Calculated properties

Task: estimate the DFT (PBEsol) result for Cd2 Te3 Zn1 in Imm2, no. 44 (ε_biax = -1% in the (010) plane) (remark: without LO-TO splitting).
Answer: maximum zone-center phonon frequency (no LO-TO splitting) 179 1/cm